## oxygen vacancy with an added hydrogen atom near the interface of orthorhombic Hf₀.₅Zr₀.₅O₂(100) deposited on amorphous SiO₂, a-SiO₂ side of interface 1, d = 1.9 Å
HISS results
remark: one site in one model; a metastable level in HSE06; the same calculation in HSE06 missed its lab check
(0/-1) charge transition level above the VBM of orthorhombic Hf₀.₅Zr₀.₅O₂: 3.18 eV

## tetragonal SrTiO3 (I4/mcm), Zn on Ti's site, charge -1, spin 1/2, about C1 symmetry, nucleus: O with 1 Ti at 1.96 Å, 1 Zn at 2.15 Å and 3 Sr at 2.51 to 3.01 Å, with the most spin
r2SCAN on HSE06 geometries results
remark: this charge is never the stable one; some of the distortion may be the host's own
¹⁷O quadrupole coupling constant: -8.73 MHz
Voronoi spin population of the atom: 0.459 electrons